formula  space group  method  a-axis lattice thermal conductivity at 300 K (r2SCAN, phonon BTE) [W m⁻¹ K⁻¹]  component of the lattice thermal conductivity tensor along b at 300 K (DFT-r2SCAN, BTE) [W m⁻¹ K⁻¹]  r2SCAN BTE lattice thermal conductivity along c at 300 K [W m⁻¹ K⁻¹]  Λ50 at 300 K (phonon BTE, r2SCAN) [nm]  Tr(κL)/3 of the isotopically pure material at 300 K (BTE, r2SCAN functional) [W m⁻¹ K⁻¹]  proportion of heat-carrying phonon scattering due to four-phonon interactions in an r2SCAN BTE calculation at 300 K [%]  experiment
zircon-type LuVO4  I41/amd  DFT (r2SCAN)  6.40  6.40  7.71  27.6  6.84  7.1  thermal conductivity = 7.5 W/(m K) (single crystal, along a, undoped, approximate literature average), thermal conductivity = 9.77 W/(m K) (zircon type, along c)